Computed values

r2SCAN predicts that FeCo2Ni3 in P21/m has a V_zz(Fe) of -1.44 ×10²¹ V/m² and an EFG asymmetry parameter η at the Fe site of 0.96.
HSE06 gives Rb₂ZnSnCl₆ in P1 a calculated minimum direct energy gap of 4.29 eV, a calculated band gap in the presence of spin-orbit coupling of 4.09 eV and a calculated spin-orbit-corrected direct band-gap energy of 4.25 eV.
r2SCAN predicts that Hf₂TiFe₃ in P4/mmm has a resistivity × MFP, worst axis of 26.9 ×10⁻¹⁶ Ω m² and a current spin polarisation P of 8 %.
r2SCAN gives corundum-type Mg₄Ta₂O₉ in P3̄c1 a bulk modulus B of 163 GPa.
r2SCAN gives Pd₂Si (palladium silicide) in R3̄m a resistivity × MFP, worst axis of 14.5 ×10⁻¹⁶ Ω m².
r2SCAN predicts that Ca₂ScIrO₆ in P2₁/c has a PDOS(E_F) of calcium 3d orbitals per eV per atom of Ca of 0.038, a PDOS(E_F) of scandium 3d orbitals per eV per atom of Sc of 0.087, a PDOS(E_F) of iridium 5d orbitals per eV per atom of Ir of 1.76 and a PDOS(E_F) of oxygen 2p orbitals per eV per atom of O of 0.20.
r2SCAN gives Bi5Ga2O12 in C2/m a hydrostatic bulk modulus of 130 GPa.
r2SCAN predicts that Zr₄Rh in I4/m has a mean atoms-in-molecules (AIM) charge on Zr of 0.50 e and a mean atoms-in-molecules (AIM) charge on Rh of -1.98 e.
r²SCAN+U predicts that BaCo(PO₄)₂ in C2/m has an effective electron mass in the b direction of 2.6 mₑ and a conduction-band effective mass along a of 6.5 mₑ.
r²SCAN+rVV10 gives SrHgPaCl6 in P-31c an absolute value of the spin moment μ_S at the Pa site (SOC included) of 0.86 Bohr magnetons and a net spin magnetic moment including spin–orbit interaction of 0.93 μB per formula unit.
r2SCAN gives NaTl₃W₂O₈ in P3̄m1 an enthalpy of formation of -1.91 eV per atom.
r2SCAN predicts that BaSr3O4 in Pm-3m has a modulus of rigidity of 51.7 GPa, a Young's modulus of 130 GPa, a ν of 0.25, a volumetric mass density of 5.26 g/cm³, a hydrostatic bulk modulus of 87.7 GPa and a universal anisotropy index (5G_V/G_R + K_V/K_R − 6) of 0.04.